Computed values

PET-OMat-S+D3(BJ) (machine-learned potential) run on ordered Cd₀.₅Zn₀.₅Se₀.₇₅Te₀.₂₅ (Pm) finished: shear modulus (VRH average) = 17.66 GPa, modulus of elasticity (Hill average) = 47.54 GPa, isotropic Poisson ratio (VRH) = 0.346
HSE06 run on Y₈GaGe₃Te₄ (R3̄m), neutral Te_Y (next to 3 Ge and 3 Te), supercell size: 32 atoms, reference: pure elements (remark: doubtful: it includes the strain energy of another functional's geometry) finished: defect formation energy = 2.75 eV
r²SCAN+rVV10 run on Co₂AgAl₂ (R3m) finished: maximum atom-resolved spin moment = 1.659 μB
r2SCAN run on Co₅NiCu₁₀ (Amm2) finished: calculated E_g = 0.00 eV